Simulation summary

MACE-MPA-0 (machine-learned potential) run on Ag3Li2 [I4/mmm], (001) biaxial strain, ε = +0.8% finished: average volume per atom = 17 Å³/atom